First-principles data

1. a-HfO$_{2}$ (6.7 OH/nm²), surface Hf atom (bonded to 6 O, and to C of the adsorbate; 3.8 Å below the adsorbate-free surface's top heavy atom) beside intact adsorbed CF2, adsorbate coverage of 0.84 per nm²: r2SCAN+rVV10 (remark: one small patch, and a learned potential made the glass; partly dissociated, with a bond stretched by over 18%; at best metastable, as a reacted form is lower; a bond of the surface opens) min. Hf-O bond distance 2.08 angstrom, longest Hf–O bond length 2.28 angstrom, Hf(surface)-C(adsorbate) bond distance 2.34 angstrom